Calculations on a-Si24.1P5.3B3.6O66.9 with r2SCAN+rVV10 (remark: a learned potential made the glass) yield a density ρ of 2.25 g cm⁻³.

Calculations on a-GeTeSe (atomic ratio Ge:Te:Se = 26:40:34) with r2SCAN+rVV10 (remark: a learned potential made the glass; this method failed its lab check; its conductivities tend to be low) yield a kAF (T = 100 K) of 0.115 W/m-K, a kAF (T = 150 K) of 0.120 W/m-K, a kAF (T = 200 K) of 0.122 W/m-K, a kAF (T = 250 K) of 0.124 W/m-K, a kAF (T = 400 K) of 0.125 W/m-K and a kAF (T = 500 K) of 0.125 W/m-K.

With r2SCAN+rVV10, we obtain for a-Nb19Ti11.2O69.8 (remark: a learned potential made the glass) a density ρ of 4.29 g cm⁻³.

Calculations on amorphous Si53B47 oxide with r2SCAN+rVV10 (remark: a learned potential made the glass; the cells have voids) yield a longitudinal speed of sound of 4.57 km/s and a transverse elastic wave velocity of 2.70 km/s.

With r2SCAN+rVV10, we obtain for a-GeTeS (atomic ratio Ge:Te:S = 20:67:13) (remark: a learned potential made the glass) a density ρ of 5.108 g cm⁻³, a Young's modulus E of 19.863 GPa, a mean coordination of 2.503, a mean bond length of 2.629 angstrom and a ΔE_form of 0.018 eV per atom.

Calculations on a-Si–Zr–O–N (32.4 at.% Si, 2.8 at.% Zr, 53.8 at.% O and 11 at.% N) with r2SCAN+rVV10 (remark: a learned potential made the glass) yield a harmonic heat capacity at 100 K of 0.225 J/g·K, a harmonic heat capacity at 150 K of 0.367 J/g·K, a harmonic heat capacity at 200 K of 0.489 J/g·K, a harmonic heat capacity at 250 K of 0.592 J/g·K, a harmonic heat capacity at 300 K of 0.679 J/g·K and a harmonic heat capacity at 400 K of 0.810 J/g·K.

With r2SCAN+rVV10, we obtain for a-Ti13.4Ba10.9Nb10.9O64.9 (remark: a learned potential made the glass; this method failed its lab check; its conductivities tend to be low) a kAF (T = 100 K) of 0.327 W/m-K, a kAF (T = 150 K) of 0.431 W/m-K, a kAF (T = 200 K) of 0.506 W/m-K, a kAF (T = 250 K) of 0.561 W/m-K, a kAF (T = 400 K) of 0.655 W/m-K and a kAF (T = 500 K) of 0.685 W/m-K.

Calculations on a-Ga38.1Zn2.4O59.5 with r2SCAN meta-GGA (remark: a learned potential made the glass) yield a static relative permittivity εr of 11.072.

With r2SCAN meta-GGA, we obtain for a Na atom occupying a Zr site in a-ZrO2 (site-averaged, EF at the VBM, relative to bcc Na and ω-Zr) (remark: the same calculation in HSE06 failed its lab check; a learned potential made the glass) a ΔHf of the defect, charge state -1 of 10.40 eV, a ΔHf of the defect, charge state -2 of 11.78 eV and a ΔHf of the defect, charge state -3 of 12.72 eV.

With r2SCAN+rVV10, we obtain for a-Ti22.9Ta8.9O68.2 (remark: a learned potential made the glass) a harmonic heat capacity at 100 K of 0.181 J/g·K, a harmonic heat capacity at 150 K of 0.285 J/g·K, a harmonic heat capacity at 200 K of 0.368 J/g·K, a harmonic heat capacity at 250 K of 0.431 J/g·K, a harmonic heat capacity at 300 K of 0.478 J/g·K and a harmonic heat capacity at 400 K of 0.540 J/g·K.

Calculations on a-SnGeAsSe (atomic ratio Sn:Ge:As:Se = 15:7:13:65) with r2SCAN+rVV10 (remark: a learned potential made the glass) yield a density ρ of 4.707 g cm⁻³, a Young's modulus E of 17.579 GPa, a mean coordination of 2.597, a mean bond length of 2.490 angstrom and a ΔE_form of -0.181 eV per atom.

Calculations on an Y atom occupying an Al site in a-AlN (site-to-site average) with HSE06 hybrid DFT (remark: this method failed its lab check in oxides; a learned potential made the glass; the carrier often lies away from the defect) yield a (+1/0) defect level above the top of the valence band of 0.58 eV, a (+1/0) defect level below the bottom of the conduction band of 2.94 eV, a (0/−1) defect level above the top of the valence band of 3.32 eV and a (0/−1) defect level below the bottom of the conduction band of 0.20 eV.

Calculations on amorphous Si58B21Ca21 oxynitride with 29% N with r2SCAN+rVV10 (remark: a learned potential made the glass) yield a longitudinal speed of sound of 6.72 km/s and a transverse elastic wave velocity of 3.68 km/s.

With r2SCAN+rVV10, we obtain for amorphous Zn63Sn26In11 oxide (remark: a learned potential made the glass) a site-averaged In Born charge of 3.26 e, a site-averaged O Born charge of -2.08 e, a site-averaged Sn Born charge of 3.91 e and a site-averaged Zn Born charge of 2.15 e.

Calculations on a Si atom occupying an O site in a-Al2O3 (site-to-site average) with HSE06 hybrid DFT (remark: this method missed its lab check; a learned potential made the glass) yield a vertical level position in the gap measured from EV, charge change +1 to +2 of 1.51 eV, a vertical charge transition level below the CBM, charge +1 to +2 of 3.95 eV, a vertical level position in the gap measured from EV, charge change +1 to 0 of 4.98 eV, a vertical charge transition level below the CBM, charge +1 to 0 of 0.48 eV, a vertical level position in the gap measured from EV, charge change 0 to +1 of 1.93 eV and a vertical charge transition level below the CBM, charge 0 to +1 of 3.53 eV.

With r2SCAN with HSE06's shift, we obtain for a-GeSbTe (atomic ratio Ge:Sb:Te = 45:25:30) (remark: a learned potential made the glass; this method failed a lab check: Tauc gap, between like materials) a theoretical optical gap E_opt from Tauc extrapolation of 0.300 eV.